CaAg2GeSe4 (I222)
functional: HSE06
calculated lowest direct bandgap: 0.72 eV

Nb2V2C3 (niobium vanadium carbide) (C2/m, #12), (201) slab
functional: r2SCAN
workfunction: 3.71 eV

Fe-Rh compound Fe3Rh (P4/mmm, #123), (310) slab
functional: r2SCAN
surface energy: 2.54 J/m²

Sc4In2O (scandium indium oxide) (I4/mmm, #139)
functional: r2SCAN
formation energy per atom: -1.26 eV per atom

V3B4 (vanadium boride) (Immm, #71)
functional: isotropic Eliashberg theory in r²SCAN
isotropic Eliashberg Tc: 0.0 K

Mg3MnO4 (magnesium manganese oxide) (I4/mmm, #139)
functional: r²SCAN+U
calculated band gap Eg: 2.92 eV

CdP2 (cadmium diphosphide) (P6_3/mmc, #194)
functional: optB86b-vdW
magnetic moment per atom: 0.00 μB/atom

CsMgSbTe3 (Cmc2_1, #36)
functional: r²SCAN+rVV10
magnetic moment per atom: 0.00 μB/atom

Ba-Pt-In compound BaPtIn3 (I4mm, #107)
functional: the Boltzmann equation for a metal (r²SCAN, scaled by Ziman's formula, with PBEsol's spin-orbit correction)
phonon contribution to the resistivity at 77 K from Ziman's formula with the r2SCAN functional and any spin-orbit coupling (SOC) correction: 5.30 μΩ-cm

calcite-type scandium borate (R-3c, #167)
functional: r2SCAN
static k value: 13.1

Ti2Si (titanium silicide) (I4/mmm, #139)
functional: r2SCAN
density: 4.45 g/cm^3
formation energy ΔEcp relative to the most competing phases: 352 meV atom⁻¹
cohesive energy: 5.04 eV per atom
DOS(EF): 0.44 per eV per atom

Ti2BC (Cmcm, #63)
functional: r2SCAN
r2SCAN resistivity of a square wire of width 8 nm at 300 K, including any spin-orbit correction: 25.1 μΩ-cm
τ_Drude (300 K, r2SCAN, SOC-corrected where applicable): 16.2 fs
phonon contribution to the resistivity at 77 K from Ziman's formula with the r2SCAN functional and any spin-orbit coupling (SOC) correction: 0.87 μΩ-cm
r²SCAN intraband plasma frequency with spin-orbit coupling correction, if any: 3.80 eV
phonon-limited TCR at 300 K (r2SCAN, including any SOC correction): 0.512 % per K
ratio of the largest to the smallest principal resistivity: 1.92

PbTiO4 (I41md)
functional: r2SCAN
magnetic moment per atom: 0.00 μB/atom

CaSi7N10 (Pc)
functional: r²SCAN+rVV10
magnetic moment per atom: 0.00 μB/atom

double perovskite Sr2CaWO6 (P2_1/c, #14)
functional: HSE06
formation energy per atom: -2.84 eV per atom

wurtz-stannite AgCd2GaS4
functional: HSE06
valence band complexity factor Nv*K* from HSE06: 1.4
mh* in the lightest direction (HSE06): 0.58 m_e
HSE06 hole effective mass along the heaviest direction: 1.89 m_e
smallest HSE06-calculated vertical energy distance from the hole band to the next band near the VB edge: 0.05 eV
assured valence-band Fermi surface complexity factor Nv*K* from HSE06: 1.4
assured HSE06 hole DOS effective mass: 1.37 m_e

Cd2Sn2Sb3P (C2, #5)
functional: r²SCAN+rVV10
phonon mean free path at 50% cumulative lattice thermal conductivity at 300 K (BTE, r2SCAN): 160.5 nm
Γ_4ph/Γ_total of heat-carrying phonons at 300 K (r2SCAN, BTE): 15.8 %

Sc4P3S (Cmmm, #65)
functional: r²SCAN+rVV10
atomic volume: 18.4 A^3/atom

KAgZrTe3 (Cmcm)
functional: r2SCAN
formation energy per atom: -0.92 eV per atom

Tm3B5O12 (Pmna)
functional: PBEsol
density: 6.95 g/cm^3
formation energy ΔEcp relative to the most competing phases: 4 meV atom⁻¹

CsTmS2 (cesium thulium sulfide) (R-3m, #166)
functional: the Bethe-Salpeter equation for an X-ray absorption spectrum (on r²SCAN's bands)
σ_abs at the first S K-edge XAS peak (BSE): 0.21 Mb

Mn-Fe compound Mn3Fe2 (R-3m, #166)
functional: r2SCAN
atomic volume: 13.5 A^3/atom

Sr-Hg compound Sr3Hg2 (P4/mbm, #127), wavelength: 555, thickness: 10
functional: PBEsol
color coordinate a*: -2
color coordinate b*: 1
CIELAB chroma: 2
solar-weighted absorptance of a planar surface: 29 %
light transmittance τv of a layer of thickness 10 nm under daylight illumination: 46 %
energy width of the hyperbolic regime: 0.00 eV

Rb2CdO2 (rubidium cadmium oxide) (Pbcn, #60), (211) slab
functional: r2SCAN
surface energy: 0.39 J/m²